Computed values

[HSE06] PbSn₃O₈ in P2, no. 3, carriers: both (remark: or more): least vertical distance from the electrons' band to the next, near its edge, in HSE06 = 3 eV
[HSE06] MgCdGeO₄ in Pnma, no. 62, carriers: electrons: least vertical distance from the electrons' band to the next, near its edge, in HSE06 = 1.77 eV, least vertical distance from the electrons' band to the next, near its edge, in HSE06, up to 5 eV = 1.77 eV
[HSE06] HgAl₂Te₄ in I4̄, no. 82, carriers: both: least vertical distance from the electrons' band to the next, near its edge, in HSE06 = 0.76 eV, least vertical distance from the electrons' band to the next, near its edge, in HSE06, up to 5 eV = 0.76 eV, hole mass in HSE06, in the lightest direction = 0.43 mₑ, hole mass in HSE06, in the heaviest direction = 0.70 mₑ, density-of-states mass of the holes in HSE06 = 0.40 mₑ, assured density-of-states mass of the holes in HSE06 = 0.40 mₑ